Simulation summary

Formula	Symmetry	Case	Theory	Remark	Result
MgCd3Zn3Se7	R3m	+4.5% biaxial strain in the (0001) plane	DFT (PBEsol)	-	lattice constant a 4.329 Å; lattice constant c 69.26 Å; density 4.922 g/cm³; mean distance to the nearest neighbour 2.532 Å; shortest distance from Cd to its first shell of neighbours 2.639 Å; longest distance from Cd to its first shell of neighbours 2.650 Å
HfZrTi2N4	Cmmm, #65	-	r2SCAN meta-GGA	-	density of states within about 0.2 eV of the Fermi level 0.414 states/eV per atom
Pt3Cd3Ge2	Pmm2, #25	-	DFT (PBEsol)	-	volume 18.1 Å³/atom
Ba2TiPbO6	P4/mmm, #123	-	SevenNet-0 (machine-learned potential)	without LO-TO splitting	highest zone-center phonon frequency 618 cm-1
FeOCl	-	isolated sheet	DFT (PBEsol)	-	spin polarisation near the Fermi level -43.44 %; largest spin moment on one atom 3.407 μB
Li2NbO2	C2/m, #12	-	DFT (PBEsol)	-	mean distance from the Nb site to its 6 nearest neighbours 2.290 Å
Zn2SnGeO6	R3	+1.2% biaxial strain in the (0001) plane	PET-OMat-S (machine-learned potential)	-	energy relative to the unstrained cell 3.623 meV/atom; mean in-plane stress, positive in tension 4.299 GPa
TiPd4AlI2	Imm2, #44	+1.2% (001) biaxial strain	PBE+D3(BJ)	-	density of states within about 0.2 eV of the Fermi level 0.689 states/eV per atom; energy relative to the unstrained cell 1.240 meV/atom; mean in-plane stress, positive in tension 0.947 GPa
BaZrPI	R3m, #160	-1.6% (10-10) biaxial strain	DFT (PBE)	doubtful	density of states within about 0.2 eV of the Fermi level 0.339 states/eV per atom
Li2H2OTe	Pm, #6	-	DFT-LDA	-	formation energy -1.07 eV/atom
GaAlAsSb	R3m, #160	under +2.25% shear between [0001] and [1-100]	DFT (PBEsol)	-	mean distance to the nearest neighbour 2.514 Å; shortest distance from Sb to its first shell of neighbours 2.608 Å; longest distance from Sb to its first shell of neighbours 2.644 Å
RbScF4	P4/mbm, #127	-	DFT (PBE)	-	formation energy -3.59 eV/atom